formula  space group  system  functional  result
Ca3La2N4  Pnnm, no. 58  -  r2SCAN meta-GGA  atomic volume 17.7 Å³/atom
Co2Pd3Ge3  P63/mcm  -  r2SCAN meta-GGA  atomic volume 13.7 Å³/atom
Ca2Mn2C3  C2/m  (20-1) surface  r2SCAN meta-GGA  specific surface energy 0.95 J/m²
Sr3CaH6F2  Pm, no. 6  -  HSE06 hybrid DFT  calculated smallest direct gap 5.24 eV; calculated band gap with SOC 4.63 eV